Simulation summary

| Crystal | Case | Functional | Remark | Result |
|---|---|---|---|---|
| amorphous GaZnO_x (Ga/Zn = 1/5) | Zn atom (bonded to 4 O; 2.57 Å from the defect) at an O vacancy holding two H (charge +2; as one H on metal and a hydroxyl; the missing O was bonded to 2 Ga and 1 Zn; nearest metals Ga at 1.7 Å, Zn at 2.0 Å, Ga at 2.9 Å, Zn at 3.0 Å and Ga at 3.3 Å) | r2SCAN meta-GGA | such values missed their lab check; a learned potential made the glass | ⁶⁷Zn NQCC (C_Q) 27.5 MHz; electric-field-gradient (EFG) asymmetry η 0.27 |
| amorphous GaZnO_x (Ga/Zn = 1/2) | Zn atom (bonded to 5 O; 3.76 Å from the defect) at an O vacancy with one H 2.6 Å away (charge -1; as H on metal; the missing O was bonded to 4 Zn; the metals nearest to the vacant site are Zn at 1.5 Å, Zn at 1.6 Å, Zn at 1.8 Å, Zn at 2.1 Å and Zn at 3.5 Å) | LAK on r2SCAN geometries | such values missed their lab check; a learned potential made the glass; metals trap two of the electrons, and in HSE06 such forms are almost never as stable as charge +1 | ⁶⁷Zn NQCC (C_Q) 18.0 MHz |
| amorphous In-Zn oxide (In:Zn = 1:5) | Zn atom (bonded to 4 O; 2.05 Å from the defect) at an O vacancy (charge +2; the missing O was bonded to 4 Zn; nearest metals Zn at 2.0 Å, Zn at 2.1 Å, Zn at 2.3 Å, Zn at 2.5 Å and Zn at 3.3 Å) | HSE06 on r2SCAN geometries | such values missed their lab check; a learned potential made the glass; includes a lasting rearrangement of the glass | ⁶⁷Zn NQCC (C_Q) 18.5 MHz |
| amorphous Ga-Zn oxide (Ga:Zn = 1:1) | Zn atom (with a share of the trapped electrons; neighbours O at 1.93 and 2.16 Å; nearest metal Zn at 2.41 Å; 1.53 Å from the defect) at an O vacancy with one H 2.2 Å away (charge -1; as H on metal; the missing O was bonded to 1 Ga and 3 Zn; the metals nearest to the vacant site are Zn at 1.5 Å, Zn at 1.9 Å, Zn at 2.1 Å, Ga at 2.3 Å and Ga at 3.4 Å) | LAK on r2SCAN geometries | such values missed their lab check; a learned potential made the glass; the structure isn't a minimum in HSE06; metals trap two of the electrons | ⁶⁷Zn NQCC (C_Q) -37.6 MHz; electric-field-gradient (EFG) asymmetry η 0.71 |